compound; symmetry; method; D(E) averaged from about 0.2 eV below to about 0.2 eV above EF [states/eV per atom]; spin polarization around the Fermi energy [%]; highest spin magnetic moment among all atomic sites [μ_B]
Cr₃FeC₄; No. 47; PBEsol; 0.799; 1.27; 1.603